Simulation summary

Formula & Symmetry & Case & Functional & Result \\
\hline
Nb$_3$Te$_4$ & P6$_3$/m & (12-30) surface plane & r²SCAN & surface energy 0.59 J/m² \\
Be$_2$Zn$_2$CdS$_5$ & P1 & P-for-S substitution & r²SCAN+rVV10, against HSE06's band edges & defect's deepest level, from the nearer band edge 1.29 eV; defect's acceptor level, above the valence-band top 1.29 eV; defect's classical barrier to capture 3.41 eV; peak energy of the acceptor's emission 2.29 eV \\
NbON & P4/mmm & - & r²SCAN+rVV10 & shear modulus 151 GPa; Young's modulus 384 GPa \\
SnHgSCl$_2$ & Cmcm & (130) surface plane & r²SCAN & surface energy 0.17 J/m² \\
SnZn$_3$Cu$_2$Ni$_2$ & P-4m2 & - & HSE & formation energy -0.15 eV per atom \\
Ti4C3Cl & P63/mmc & - & r²SCAN & share of the equilibrium shape on its main form of face 92 %; elongation of the equilibrium shape 1 \\
Ti$_6$Al$_4$Na$_2$RbN$_{13}$ & P-3m1 & - & HSE & calculated least direct gap 1.25 eV \\
InNHF & Pca2$_1$ & - & HSE06+D3 & calculated band gap 2.28 eV \\